CaPtAl9 (P6_3/mmc); DFT-r2SCAN; free-carrier plasma frequency 4.25 eV; root mean square (RMS) electron velocity on the Fermi surface 6.74 ×10⁵ m/s; ρ·λ 19.5 ×10⁻¹⁶ Ω m²; smallest intraband plasma frequency 4.02 eV; highest plasma frequency ω_p in any direction 4.36 eV; ρλ product along the best axis 18.7 ×10⁻¹⁶ Ω m²
Sc2ZrZn (P4mm); DFT-r2SCAN; free-carrier plasma frequency 1.82 eV; root mean square (RMS) electron velocity on the Fermi surface 1.79 ×10⁵ m/s; ρ·λ 32.0 ×10⁻¹⁶ Ω m²; smallest intraband plasma frequency 0.72 eV; highest plasma frequency ω_p in any direction 2.17 eV; ρλ product along the best axis 23.2 ×10⁻¹⁶ Ω m²
Ca3CuZn2 (Pnma); DFT-r2SCAN; free-carrier plasma frequency 3.03 eV; root mean square (RMS) electron velocity on the Fermi surface 3.72 ×10⁵ m/s; ρ·λ 22.1 ×10⁻¹⁶ Ω m²; smallest intraband plasma frequency 2.34 eV; highest plasma frequency ω_p in any direction 4.00 eV; ρλ product along the best axis 13.5 ×10⁻¹⁶ Ω m²
CaLaPd2P2 (P6_3/mmc); DFT-r2SCAN; free-carrier plasma frequency 3.76 eV; root mean square (RMS) electron velocity on the Fermi surface 6.97 ×10⁵ m/s; ρ·λ 24.9 ×10⁻¹⁶ Ω m²; smallest intraband plasma frequency 0.62 eV; highest plasma frequency ω_p in any direction 4.58 eV; ρλ product along the best axis 16.7 ×10⁻¹⁶ Ω m²
NbFeGa (Imma); DFT-r2SCAN; free-carrier plasma frequency 3.60 eV; root mean square (RMS) electron velocity on the Fermi surface 3.58 ×10⁵ m/s; ρ·λ 14.8 ×10⁻¹⁶ Ω m²; smallest intraband plasma frequency 3.49 eV; highest plasma frequency ω_p in any direction 3.77 eV; ρλ product along the best axis 13.3 ×10⁻¹⁶ Ω m²
BaCa2Al (P4mm); DFT-r2SCAN; free-carrier plasma frequency 2.65 eV; root mean square (RMS) electron velocity on the Fermi surface 3.96 ×10⁵ m/s; ρ·λ 31.6 ×10⁻¹⁶ Ω m²; smallest intraband plasma frequency 2.16 eV; highest plasma frequency ω_p in any direction 2.86 eV; ρλ product along the best axis 28.7 ×10⁻¹⁶ Ω m²
CaYNi4Sn2 (P-6m2); DFT-r2SCAN; free-carrier plasma frequency 5.11 eV; root mean square (RMS) electron velocity on the Fermi surface 5.45 ×10⁵ m/s; ρ·λ 10.8 ×10⁻¹⁶ Ω m²; smallest intraband plasma frequency 3.89 eV; highest plasma frequency ω_p in any direction 5.62 eV; ρλ product along the best axis 9.24 ×10⁻¹⁶ Ω m²
MgNi14Cu (Amm2); DFT-r2SCAN; free-carrier plasma frequency 5.21 eV; root mean square (RMS) electron velocity on the Fermi surface 3.35 ×10⁵ m/s; ρ·λ 8.19 ×10⁻¹⁶ Ω m²; smallest intraband plasma frequency 4.84 eV; highest plasma frequency ω_p in any direction 5.54 eV; ρλ product along the best axis 6.92 ×10⁻¹⁶ Ω m²
CaPt2Zn4 (P4_2/mnm); DFT-r2SCAN; free-carrier plasma frequency 5.88 eV; root mean square (RMS) electron velocity on the Fermi surface 9.04 ×10⁵ m/s; ρ·λ 13.4 ×10⁻¹⁶ Ω m²; smallest intraband plasma frequency 5.30 eV; highest plasma frequency ω_p in any direction 6.90 eV; ρλ product along the best axis 9.73 ×10⁻¹⁶ Ω m²
Zr3Zn11 (Immm); DFT-r2SCAN; free-carrier plasma frequency 3.11 eV; root mean square (RMS) electron velocity on the Fermi surface 3.50 ×10⁵ m/s; ρ·λ 19.7 ×10⁻¹⁶ Ω m²; smallest intraband plasma frequency 2.94 eV; highest plasma frequency ω_p in any direction 3.38 eV; ρλ product along the best axis 17.5 ×10⁻¹⁶ Ω m²
Sr2MgAg4In3 (P-4m2); DFT-r2SCAN; free-carrier plasma frequency 4.88 eV; root mean square (RMS) electron velocity on the Fermi surface 6.58 ×10⁵ m/s; ρ·λ 14.5 ×10⁻¹⁶ Ω m²; smallest intraband plasma frequency 3.53 eV; highest plasma frequency ω_p in any direction 5.42 eV; ρλ product along the best axis 11.7 ×10⁻¹⁶ Ω m²
W2CoRh (I4/mmm); DFT-r2SCAN; free-carrier plasma frequency 5.69 eV; root mean square (RMS) electron velocity on the Fermi surface 5.82 ×10⁵ m/s; ρ·λ 9.96 ×10⁻¹⁶ Ω m²; smallest intraband plasma frequency 4.55 eV; highest plasma frequency ω_p in any direction 6.18 eV; ρλ product along the best axis 8.42 ×10⁻¹⁶ Ω m²